First-principles data

Crystal & Case & Theory & Remark & Result \\
\hline
the sublimation 1/2 Al2(dmae)2Cl4(s) → AlC4Cl2H10NO(g) & molecular crystal, space group P21/c, 2 formula units per primitive cell, hypothetical packing copied from the Ga analogue & r2SCAN+rVV10//rev-vdW-DF2 & the same calculation in rev-vdW-DF2 missed its lab check on differences between like compounds & static sublimation energy (no vibrations) 180.5 kJ/mol; sublimation enthalpy at 298 K 173.8 kJ/mol \\
aqueous [SiF(OH)3] & tetrahedral, singlet & ωB97M-V/SMD//B3LYP-D4 with no outer waters & - & Wiberg bond order from Si to F 0.62; Wiberg bond order from Si to hydroxide 0.77 \\
peroxide defect (q = +2) formed by hole self-trapping in amorphous In-Ga oxide with In:Ga = 1:2 & location: within a few Å of O (VBM site), original bonds: In 2.02 Å, In 2.08 Å, In 2.12 Å, Fermi level: CBM, reference: defect-free film & r2SCAN meta-GGA & a learned potential made the glass; not checked against measurements, and a related check on crystals missed; one site in one model & formation energy (charge +2) 3.41 eV \\
a 4-atom Pd cluster on monolayer MoS2 & lowest form found, unreacted with the surface & r2SCAN+rVV10 & this method missed its lab check; this method wrongly makes the bulk metal magnetic & energy per atom relative to the bulk metal 1.57 eV \\
a-SiO$_2$ (4.1 OH/nm²) & 2,2,6,6-tetramethyl-3,5-heptanedione (enol) adsorbed, 1.45 nm² surface unit cell & transition-state theory on optB88-vdW//r2SCAN+rVV10 & not checked against measurements; one patch of a glass that a learned potential made; the slab has a lower form & Arrhenius activation energy of molecular desorption (250 °C) 1.40 eV; log10 of the rate constant of molecular desorption in s⁻¹ (150 °C) 1.7; log10 of the rate constant of molecular desorption in s⁻¹ (250 °C) 5.0; log10 of the rate constant of molecular desorption in s⁻¹ (350 °C) 7.1; log10 of the rate constant of molecular desorption in s⁻¹ (450 °C) 8.7 \\
adsorbate-free Cu(111) & Cl atom (bonded to Hf, and to Cu of the surface) of intact adsorbed HfCp2Cl2, adsorbed at a surface density of 1.14 × 10¹⁴ per cm² & PBEsol ΔSCF on r2SCAN+rVV10 geometries & not checked against measurements & core-level Cl 2p3/2 binding-energy shift (relative to Cl bonded to Hf in gaseous HfCp2Cl2, after adding the adsorbate-free surface's work function) -0.48 eV \\
(110) surface of molybdenum with a 2×1 superstructure of oxygen in threefold hollows at half-monolayer coverage & O atom (bonded to H and C, and to 2 Mo of the surface) of intact adsorbed iPrOH, adsorbed at a surface density of 0.89 × 10¹⁴ per cm² & r2SCAN ΔSCF on r2SCAN+rVV10 geometries & not checked against measurements & core-level O 1s binding-energy shift (relative to O bonded to H and C in gaseous iPrOH, after adding the adsorbate-free surface's work function) 0.21 eV; initial-state part of the O 1s shift (relative to O bonded to H and C in gaseous iPrOH, after adding the adsorbate-free surface's work function) 3.32 eV; final-state (screening) part of the O 1s shift (relative to O bonded to H and C in gaseous iPrOH, after adding the adsorbate-free surface's work function) -3.11 eV \\
isolated neutral B–Sn diatomic system & lowest-energy spin-unrestricted solution found & scalar-relativistic r2SCAN & - & expectation value of S² (0.4 Å apart) 0.75; expectation value of S² (0.45 Å apart) 0.75; expectation value of S² (0.5 Å apart) 0.76; expectation value of S² (0.6 Å apart) 0.76; expectation value of S² (0.7 Å apart) 0.76; expectation value of S² (0.8 Å apart) 0.76 \\